According to DFT-r2SCAN, SrCa2WO6 in #7 has a formation enthalpy of -3.1 eV/atom.

At the DFT-HSE06 level, Ge2N2S in #36 shows a volume per atom of 16 Å³ per atom.

At the DFT-r2SCAN level, Cs5Cu4O9 in Immm shows a calculated smallest valence-to-conduction band separation at the same k-point of 1.31 eV.

According to r2SCAN+D4, PHCl2 in #2 has a volume per atom of 22 Å³ per atom.

According to DFT-HSE06, KNa2Zn3P3 in #194 has a calculated E_gap of 1.8 eV.

At the DFT-r2SCAN level, the (0001) surface of Nb2OsIrSn2 in R3m shows a surface formation energy of 1.8 J/m2.

According to r2SCAN+U, LiCr2F6 in #150 has a ρ_calc of 3.65 g cm⁻³ and an E_compound − E_competing phases of 11 meV/atom.

At the DFT-r2SCAN level, BaIr2Ge2 in I4/mmm (no spin) shows a formation enthalpy of -0.7 eV/atom.